Formula  Symmetry  Case  Method  Remark  Result
gas-phase protolytic ligand exchange between TiBr$_4$ and (CH$_3$)$_3$CNH$_2$ forming Ti((CH$_3$)$_3$CNH)Br$_3$ and HBr  -  -  transition-state theory with Eckart tunneling on PW6B95-D3(BJ)//ωB97X-D3(BJ)  the same calculation in ωB97M-V missed its lab check on rates  common logarithm of the high-pressure limiting rate coefficient in cm³ molecule⁻¹ s⁻¹ at 100 °C -21.9; common logarithm of the high-pressure limiting rate coefficient in cm³ molecule⁻¹ s⁻¹ at 200 °C -20.4; common logarithm of the high-pressure limiting rate coefficient in cm³ molecule⁻¹ s⁻¹ at 300 °C -19.4; common logarithm of the high-pressure limiting rate coefficient in cm³ molecule⁻¹ s⁻¹ at 400 °C -18.7
bixbyite In2O3  Ia-3  N on O's site next to a vacancy of In, charge +4, C1 symmetry, local vibrational mode: the 4th highest of 6 found about its light atoms  DFT (r2SCAN)  its lab check passed, but had no case like this; further local modes may be missing  isotopic shift in harmonic frequency on replacing the defect's ¹⁴N with ¹⁵N -18.3 cm^-1